Computed values

FeSi-type PtAl(001) surface, 9.8 Å film
functional: DFT (LDA)
density of states within about 0.2 eV of the Fermi energy: 0.337 states/eV per atom